| Formula | Symmetry | Case | Method | Remark | Result | observed |
|---|---|---|---|---|---|---|
| Ca3BN3 | P4/mmm | C substituting for N (next to 1 B), 1 in 12 | LDA | - | substitution energy E_sub 3.83 eV | - |
| AuS | - | thin (101̄0)-oriented layer, about 10 Å thick, with O for the outermost S | PBEsol | - | mean nearest-neighbor separation 2.254 angstrom; thickness between the outermost atoms 7.406 angstrom; nearest-neighbour separation between a substitutional atom and the host film 1.997 angstrom | - |
| nickeline (NiAs) | P63/mmc | (11-20) surface, 5.4 Å film | PET-OMAD-S (machine-learned potential) | - | specific surface energy 1.17 J/m2 | - |
| triclinic BiBr₄I₂In | P1 | 2D sheet, 2 layers | rVV10 | - | E_vac − E_CBM 4.75 eV | - |
| trigonal In₂SSe | P3m1 | 2D sheet, 2 layers | MACE-MPA-0+D3(BJ) (machine-learned potential) | - | cleavage energy Ecl 0.32 J/m2 | - |
| orthorhombic C₂GeSi₃(110) | C222₁ | 4.6 Å film | LDA | doubtful: it includes the strain energy of another functional's geometry | specific surface energy 1.40 J/m2 | - |
| trigonal Ga₂In₂SSe₃ | P3m1 | neutral selenium-site vacancy (site 3 of 3), 32-atom cell, from the pure elements | PET-MAD-S 1.6+D3(BJ) (machine-learned potential) | - | ΔEf 3.54 eV | - |
| AlSb | P3m1 | neutral Sb vacancy, under -0.75% of biaxial strain in the (0001) plane, 36-atom cell | HSEsol | doubtful: the step to a band edge, which was taken from another method's bands, may not hold here | calculated largest Eg near the Fermi energy 0.514 eV; calculated HOMO-LUMO gap 0.000 eV | undoped AlSb (phase not stated): band gap = 1.65 eV (77 K, indirect) |